First-principles data

A Ta-for-Ga substitution (Ta_Ga) in rhombohedral GaInZnO4 (R3m) (modeled as ordered, q = +2 defects at 1E20/cm³, no phonon scattering by electrons or holes) was studied in HSE06 (partly with r2SCAN force constants) + T-matrix and Boltzmann transport (remark: the same calculation in r2SCAN missed its lab check on dopants that give free carriers; the defect's scattering is probably a little low; the real, disordered material conducts heat much less well), where its mean phonon-defect scattering rate (1.5 THz) equals 3.2 ns⁻¹.